First-principles data

amorphous InGaZnO4 quenched at 3 K/ps, O atom (bonded to 1 Ga and 2 Zn; 2.81 Å from the defect) at an O vacancy holding two H (charge +2; as one H on metal and a hydroxyl; the missing O was bonded to 3 Ga; nearest metals Ga at 1.6 Å, Ga at 2.1 Å, Ga at 2.7 Å, Ga at 2.9 Å and In at 3.4 Å) / HSE06 on r2SCAN geometries (remark: such values missed their lab check; a learned potential made the glass; includes a lasting rearrangement of the glass) / electric quadrupole coupling constant C_Q of the O-17 nucleus 3.10 MHz